| Crystal | System | Functional | Remark | Result |
|---|---|---|---|---|
| non-crystalline InGaZnO4 | Zn atom (bonded to 6 O; to 5 O without the defect; 3.22 Å from the defect) at an O vacancy holding one H (charge +1; as H on metal; the missing O was bonded to 1 In, 1 Ga and 2 Zn; nearest metals Ga at 1.9 Å, Zn at 2.3 Å, Zn at 2.4 Å, In at 2.5 Å and Zn at 3.2 Å) | HSE06 on r2SCAN geometries | such values missed their lab check; a learned potential made the glass | ⁶⁷Zn quadrupole coupling constant (C_Q) -11.2 MHz |
| amorphous SiO2 surface with an OH density of 4.1 nm⁻² | bis(ethylbenzene)molybdenum adsorbed on a full inhibitor layer of trimethoxy(propyl)silane (bound by Si(nPr)(OMe)3 + H* → SiC5H13O2* + CH4O; 2.8 per nm²), less one molecule per cell,, 1.45 nm² slab cell, gas phase at 10 Pa | transition-state theory on HSE06-D3(BJ)//r2SCAN+rVV10 | not checked against measurements; one patch of a glass that a learned potential made; the slab has a lower form; with estimated vibrations | lg θeq for molecular adsorption at 250 °C, with no reactions considered -6.5 |